Simulation summary

formula & system & theory & remark & shortest Ca-Ru distance from the solute [Å] & shortest Ca-Cu distance from the solute [Å] & Bader charge of the Ca solute [e] & Voronoi volume of the Ca solute [Å³] \\
\hline
Ca solute at the CSL-matched Cu(111)‖Ru(0001) interface & most stable site, one solute atom per 0.72 nm², matched at 13:12 surface cells, rotated by 16.1°, Ru strained by -2.7% and -2.7% & r²SCAN & an idealized interface, with no sites tried inside the Ru & 2.49 & 2.67 & 1.19 & 14.5 \\